{"formula": "Au3Co3Fe2", "sg": "No. 47", "xc": "PET-OMat-S (machine-learned potential)", "K0 [GPa]": 163}